{"compound": "La12 Mg1 Ni6", "space_group": "Im-3, No. 204", "method": "r2SCAN+rVV10", "modulus of elasticity in shear [GPa]": 15, "Young's modulus of elasticity [GPa]": 39}
{"compound": "Ag20Au15Sn", "space_group": "Pmm2", "method": "r2SCAN", "modulus of elasticity in shear [GPa]": 27, "Young's modulus of elasticity [GPa]": 76}
{"compound": "As1 Ge1 W1", "space_group": "C2/m, No. 12", "method": "r2SCAN", "modulus of elasticity in shear [GPa]": 113, "Young's modulus of elasticity [GPa]": 276}
{"compound": "Na5 P12 Ru19", "space_group": "P-62m, No. 189", "method": "r2SCAN", "modulus of elasticity in shear [GPa]": 63, "Young's modulus of elasticity [GPa]": 169}
{"compound": "Cu3(AsO4)2", "space_group": "P-1", "method": "r2SCAN", "modulus of elasticity in shear [GPa]": 39, "Young's modulus of elasticity [GPa]": 98}
{"compound": "Ca1 Mg5", "space_group": "P-62m, No. 189", "method": "r2SCAN", "modulus of elasticity in shear [GPa]": 13, "Young's modulus of elasticity [GPa]": 35}
{"compound": "In9 Ni13", "space_group": "C2/m, No. 12", "method": "r2SCAN", "modulus of elasticity in shear [GPa]": 53, "Young's modulus of elasticity [GPa]": 142}
{"compound": "AuInO2", "space_group": "P63/mmc", "method": "r2SCAN", "modulus of elasticity in shear [GPa]": 36, "Young's modulus of elasticity [GPa]": 99}